DFT results

[r2SCAN meta-GGA] CrCeO2N in Pnma: density = 7.01 g/cm³, energy above competing phases = 136 meV/atom, cohesive energy = 6.03 eV/atom
[the learned potential PET-MAD (at r²SCAN+rVV10's structures)] NaBaBi in P-62m: formation energy by a learned potential = -0.997 eV per atom, height above the mixture of other formulas by a learned potential = -82 meV per atom, pressure by a learned potential at DFT's cell = 0.4 GPa
[r2SCAN meta-GGA] AlV2B2 in Cmmm: bulk modulus = 206 GPa
[r2SCAN meta-GGA] ZnK2O2 in Ibam: density = 3.49 g/cm³, energy above competing phases = -18 meV/atom, cohesive energy = 3.25 eV/atom; vs experiment: density 3.36 g/cm³ (single crystal, directly measured, not X-ray)
[r²SCAN+U] Co2K5F12 in C2/m: calculated band gap = 0.75 eV
[r2SCAN meta-GGA] Sn3Mn2 in C2/m: volume = 21.9 Å³/atom
[r²SCAN+rVV10] FeYO3 in Pnma: largest atomic moment = 3.69 μB, magnetisation = 0.00 T, lead of parallel spins over the best other order = -212 meV per magnetic atom; vs experiment: saturation magnetisation 0.0105 T (orthoferrite, single crystal)
[r2SCAN meta-GGA] Cr2RbH5S in Amm2: volume = 17.1 Å³/atom
[r2SCAN meta-GGA] OsCaKO4 in P4/nmm: net magnetic moment = 0.00 μB/atom
[r2SCAN meta-GGA] Fe2GaAl3 in P4mm: bulk modulus = 124 GPa
[r²SCAN+U] FeLi4O5 in I4/m: largest atomic moment = 2.81 μB, magnetisation = 0.64 T, size of the spin polarisation at Fermi level = 81 %, lead of parallel spins over the best other order = 31.3 meV per magnetic atom
[HSE06 hybrid DFT] TcUK2O6 in Fm-3m: net magnetic moment = 0.00 μB/atom